BEEF-vdW on rescaled rev-vdW-DF2 geometries gives the N-terminated (10-11) surface of epsilon-phase TaN containing one In-on-Ta point defect at a depth of 3.3 Å (remark: the same calculation in rev-vdW-DF2 missed its lab check on pure metals) a substitution energy (In taken from gaseous InH3 minus 3/2 H2, Ta returned to solid Ta) of 2.36 eV.